Calculated properties

According to r2SCAN with HSE06 band edges, La substituting for Sr in Sr$_4$Zr$_3$TiO$_{12}$ [P$\bar{1}$, #2] (2i, frac. coords. 0.5 0.98 0.74, growth conditions minimizing the defect's E$_{form}$) (remark: further charges may be stable) has a formation energy with Fermi level at valence band top (charge +1) of -3.50 eV.

According to r2SCAN, the (001) surface of SrY2O4 [Cmcm] (ending in SrO over O, from the bulk band edges) has an electron affinity of 1.04 eV.

According to r2SCAN with HSE06 band edges, a Sr vacancy in SrCuScS$_3$ [Cmcm, #63] (remark: further charges may be stable) has a transition level above valence band (-1/-2) of 0.26 eV and a transition level below conduction band (-1/-2) of 1.62 eV.

At the r2SCAN level, the (111) surface of ScFe2 [Fd-3m] (ending in half a plane of Fe over Sc) shows an outer atoms move out from slab middle (Fe) of -0.13 Å.

According to r2SCAN, the (110) facet of Sc$_3$InO [Pm$\bar{3}$m, #221] (outermost layer ScInO, subsurface 2 Sc) has a work function of 3.38 eV.

At the r2SCAN level, the (101) facet of Tb$_3$Al$_2$ [P4$_2$/mnm, #136] (outermost layer Tb, subsurface Al) shows a work function of 3.26 eV.

According to r2SCAN+rVV10 with HSE06 band edges, Zn vacancy in Zn2TeSe [P-4m2] has a unpaired electrons (charge 0) of 0.00, a unpaired electrons (charge -1) of 1 and a unpaired electrons (charge -2) of 0.00.

At the r2SCAN level, the (001) facet of Cu$_3$In$_2$GaSe$_6$ [C2, #5] (outermost layer CuInSe$_2$, subsurface CuSe, from the bulk band edges) shows an ionization energy of 5.05 eV.